Computed values

HISS predicts that V_O with 2 N substituting for 2 adjacent O, near the amorphous La<sub>2</sub>O<sub>3</sub>/amorphous SiO<sub>2</sub> interface (1.8 Å into the amorphous La2O3 from interface 1) (remark: one site in one model; a metastable level in HSE06; involves a charge at which two N have bonded as N2 or its anion; the defect moves or rebonds away from this site; includes a wider rearrangement of the stack; the same calculation in HSE06 missed its lab check) has a transition level above valence band of amorphous La2O3 (+1/0) of 3.15 eV. hybrid DFT (HSE06) predicts that missing O atom near the interface of amorphous La<sub>2</sub>O<sub>3</sub> with amorphous HfO<sub>2</sub> (1.2 Å into the amorphous HfO2 from interface 2, at a site bonded to 3 Hf + 1 La) (remark: one site in one model; the glass itself may hold the carrier; a lower structure may be missing; this method missed its lab check) has a transition level above valence band of amorphous La2O3 (+2/0) of 3.98 eV, a transition level below conduction band of amorphous La2O3 (+2/0) of 0.74 eV, a transition level above valence band of amorphous HfO2 (+2/0) of 4.73 eV and a transition level below conduction band of amorphous HfO2 (+2/0) of 0.83 eV.